Simulation summary

Li6Pt7Al16 in Fm-3m | DFT (PBEsol) | density 6.77 g/cm³ | states at Fermi level 0.20 per eV per atom